Compound & Space group & Theory & Formation energy per atom [eV per atom] \\
\hline
Co2NbTe6 & C2/m & r²SCAN+rVV10 & -0.29 \\
NaRh$_{2}$NbO$_{6}$ & P2$_{1}$2$_{1}$2$_{1}$ & DFT (r2SCAN) & -1.76 \\
Pt3AgO & Pm & DFT (r2SCAN) & -0.10 \\
TiGeMoS4 & P-1 & r²SCAN+rVV10 & -0.99 \\
Fe$_{2}$VGe & Fm-3m & DFT (r2SCAN) & -0.14 \\
BaCo$_{2}$RuO$_{5}$ & P1 & r²SCAN+U & -1.69 \\
ZnMn$_{2}$SiS$_{5}$ & Pmn2$_{1}$ & r²SCAN+rVV10 & -0.92 \\
Ti$_{7}$Ge & P222 & DFT (r2SCAN) & -0.19 \\
GeAs$_{2}$Se$_{5}$ & C2 & r²SCAN+rVV10 & -0.18 \\
Be$_{4}$MnO$_{5}$ & P2$_{1}$ & r²SCAN+U & -2.74 \\
NaThFe$_{4}$Si$_{4}$ & P4/mmm & DFT (r2SCAN) & -0.27 \\
AgZn2InSe3S & P1 & r²SCAN+rVV10 & -0.68 \\
Zr$_{2}$WO$_{7}$ & I4/mcm & r²SCAN+rVV10 & -2.97 \\
CdMn$_{3}$O$_{4}$ & P-43m & r²SCAN+U & -1.77 \\
Ca$_{2}$Nd$_{2}$Cu$_{3}$O$_{8}$ & I4/mmm & DFT (r2SCAN) & -2.37 \\
Y$_{3}$ScP$_{4}$ & R3m & DFT (r2SCAN) & -1.61 \\